DFT results

An In atom (with a share of the trapped electrons; neighbours O at 2.10, 2.11, 2.48 and 2.49 Å; H at 1.95 Å; nearest metal In at 2.77 Å; 1.43 Å from the defect) at an O vacancy holding one H (charge -1; as H on metal; the missing O was bonded to 2 In and 1 Ga; nearest metals In at 1.4 Å, In at 2.1 Å, Ga at 2.7 Å, Ga at 3.2 Å and Zn at 3.2 Å) in amorphous InGaZnO4 of low density (5.53 g/cm³) was studied in r2SCAN ΔSCF (remark: not checked against measurements; a learned potential made the glass; it may ionize in a larger cell; metals trap two of the electrons, and in HSE06 such forms are almost never as stable as charge +1; without the cell's charged background, about 0.2 eV higher per unit of positive charge), where its core-level In 3d binding-energy shift (relative to its element's mean in the defect-free film) equals -0.51 eV.